DFT results

formula  space group  case  functional  result  experimental value
rhombohedral AgAu6Sc7O14  R-3, no. 148  -  the study of doping limits (r2SCAN, against HSE06's band edges)  p-type doping limit above the VBM -1.34 eV; n-type doping limit below the conduction band minimum 1.95 eV  -
eta2-CuAl  C2/m  (010) surface  RPBE  γ_surf 1.1 J/m²  -
orthorhombic Ti2TcAl  Pmma, no. 51  -  DFT-PBEsol  shear modulus μ 77 GPa; E 199 GPa  -
monoclinic MnWO4  P2/c, no. 13  -  r2SCAN+U  volumetric mass density 7.22 g/cc; signed distance to the hull of all other phases (positive above) -96 meV per atom  density = 7.2 g/cm³ (monoclinic, 298 K)
tetragonal Zn32SiTe31  P-4m2, no. 115  -  DFT-r2SCAN  compression modulus 49 GPa  -
BeGeN2  P-4m2  -  DFT-r2SCAN  signed distance to the hull of all other phases (positive above) 6 meV per atom  -
(10-14) rhombohedral KErS2 surface  R-3m, no. 166  -  DFT-r2SCAN  γ_surf 0.5 J/m²  -
tetragonal Ta2Co2AlSb  I-42d, no. 122  -  DFT-r2SCAN  shear modulus μ 106 GPa; E 261 GPa  -
orthorhombic BaYCuSe3  Cmcm, no. 63  -  DFT-HSE06  calculated E_g (direct) 2.09 eV  -
rhombohedral Cu3AuAl4O8  R-3m, no. 166  -  DFT-r2SCAN  net spin moment 0.0 μB/atom  -
trigonal MnPd12Au8In3  P3m1, no. 156  -  DFT-r2SCAN  formation enthalpy -0.3 eV atom⁻¹  -
rhombohedral Zr2B3H  R-3m, no. 166  -  DFT-r2SCAN  net spin moment 0.0 μB/atom  -